First-principles data

neopentane adsorbed on α-cristobalite SiO2(101) with 4.9 single silanols per nm², coverage 0.61 per nm², intact / r²SCAN+rVV10 / shortest nonbonded distance from adsorbate C to surface H 2.41 Å
acetylacetone (enol) adsorbed on Si(110), with one H on each top Si atom, coverage 0.80 per nm², intact / r²SCAN+rVV10 (remark: at best metastable, as a reacted form is lower in r2SCAN+rVV10) / shortest nonbonded distance from adsorbate C to surface H 2.66 Å
Zr(NEtMe)4 adsorbed on TiN(111), with a full layer of O in the places of the next N, and H on one O in three, coverage 0.62 per nm², intact / r²SCAN+rVV10 (remark: an idealized termination; at best metastable, as a reacted form is lower in r2SCAN+rVV10) / shortest nonbonded distance from adsorbate C to surface H 2.19 Å / largest change in Zr-N bond length on adsorption 0.020 Å
CO on GaN(0001) terminated by a 3:1 mix of OH and H2O on the top Ga atoms, coverage 0.95 per nm², intact / r²SCAN+rVV10 (remark: the slab has an unscreened polarization field; the surface is metastable, as it has a lower form; at best metastable, as a reacted form is lower in r2SCAN+rVV10) / shortest nonbonded distance from adsorbate C to surface H 2.16 Å / largest change in C-O bond length on adsorption 0.000 Å